Crystal, Symmetry, Case, Functional, Remark, Result
Ir, Fm-3m, "free-standing 1.77 nm thick (110) film, 13 atomic layers", PBEsol on rescaled r²SCAN geometries, not checked against measurements, formation energy per atom relative to the parent bulk crystal at 0 K 0.332 eV atom⁻¹; excess energy per unit nominal surface area at 0 K 3.33 J/m^2
NiAl, Pm-3m, "free-standing 0.65 nm diameter [111] nanowire, 14 atoms per repeat, as Al7Ni7", PBEsol on rescaled r²SCAN geometries, not checked against measurements, formation energy per atom relative to the parent bulk crystal at 0 K 1.009 eV atom⁻¹; excess energy per unit nominal surface area at 0 K 2.24 J/m^2
hexagonal Co (cobalt), No. 194, "freestanding 0.45-nm-diameter nanowire oriented along the [0001] direction, 6 atoms/cell", RPBE on rescaled PBEsol geometries, not checked against measurements, formation energy per atom relative to the parent bulk crystal at 0 K 1.372 eV atom⁻¹; excess energy per unit nominal surface area at 0 K 2.26 J/m^2
tetragonal MoSi2 (molybdenum disilicide), No. 139, "free-standing (110) nanofilm (thickness 1.81 nm), number of atomic layers N = 8", DFT (r2SCAN), not checked against measurements, formation energy per atom relative to the parent bulk crystal at 0 K 0.212 eV atom⁻¹; excess energy per unit nominal surface area at 0 K 2.30 J/m^2
Al, Fm-3m, "free-standing 1.79 nm thick (100) film, 9 atomic layers", RPBE on rescaled r²SCAN geometries, not checked against measurements, formation energy per atom relative to the parent bulk crystal at 0 K 0.100 eV atom⁻¹; excess energy per unit nominal surface area at 0 K 0.88 J/m^2
cubic CoSi (cobalt monosilicide), No. 198, "free-standing (100) nanofilm (thickness 2.41 nm), thickness 44 atomic layers, two mixed Co/Si surfaces, each cut 0.87 Å above the underlying Co/Si layer", RPBE on rescaled r²SCAN geometries, not checked against measurements, formation energy per atom relative to the parent bulk crystal at 0 K 0.099 eV atom⁻¹; excess energy per unit nominal surface area at 0 K 1.76 J/m^2
cubic intermetallic Mo3Al, No. 223, "freestanding 0.79-nm-diameter nanowire oriented along the [100] direction, Al4Mo12 per period, 16 atoms in total", DFT (r2SCAN), "not checked against measurements; magnetic here, unlike the bulk, perhaps spuriously", formation energy per atom relative to the parent bulk crystal at 0 K 1.516 eV atom⁻¹; excess energy per unit nominal surface area at 0 K 3.16 J/m^2
WC, P-6m2, "free-standing 1.85 nm thick (0001) film, 13 atomic layers, both faces W-terminated", PBEsol on rescaled r²SCAN geometries, not checked against measurements, energy per atom relative to the bulk crystal at 0 K (excess atoms referenced to W metal) 0.254 eV atom⁻¹; E_excess/A_nominal at 0 K (surplus atoms vs. metallic W) 3.63 J/m^2
cubic CoSi2 (cobalt disilicide), No. 225, "free-standing (100) nanofilm (thickness 0.71 nm), 5 atomic layers, symmetric Si termination", RPBE on rescaled r²SCAN geometries, not checked against measurements, "formation energy per atom relative to the bulk compound at 0 K (chemical potential of excess atoms taken from silicon in the diamond structure) 0.364 eV atom⁻¹; nominal-area surface energy γ (0 K, excess atoms at the chemical potential of bulk Si in the diamond structure) 1.61 J/m^2"
hexagonal MoP (molybdenum phosphide), No. 187, "free-standing (11-20) nanofilm (thickness 1.78 nm), number of atomic layers N = 11", PBEsol on rescaled r²SCAN geometries, not checked against measurements, formation energy per atom relative to the parent bulk crystal at 0 K 0.276 eV atom⁻¹; excess energy per unit nominal surface area at 0 K 2.76 J/m^2
RhAl, Pm-3m, "free-standing 0.48 nm diameter [100] nanowire, 4 atoms per repeat, as Al2Rh2", RPBE on rescaled r²SCAN geometries, not checked against measurements, formation energy per atom relative to the parent bulk crystal at 0 K 1.480 eV atom⁻¹; excess energy per unit nominal surface area at 0 K 2.08 J/m^2
hexagonal Ru (ruthenium), No. 194, "free-standing (10-10) nanofilm (thickness 2.35 nm), 20-atomic-layer slab, Ru-terminated on both sides with an unrelaxed first interlayer spacing of 0.78 Å", DFT (r2SCAN), "not checked against measurements; magnetic here, unlike the bulk, perhaps spuriously", formation energy per atom relative to the parent bulk crystal at 0 K 0.229 eV atom⁻¹; excess energy per unit nominal surface area at 0 K 3.17 J/m^2